DFT results

Formula; Symmetry; System; Method; Surface energy γ [J m⁻²]
LuMoO4Cl; P-1; (010) surface, 11.9 Å film; r²SCAN; 0.48